Calculated properties

SnZrHf2Se2S6 in Cm by vdW-DF (remark: doubtful: it includes the strain energy of another functional's geometry) -> energy of mixing from Hf2ZrSnSe8 and Hf2ZrSnS8 in the C2/m structure 3.574 meV/atom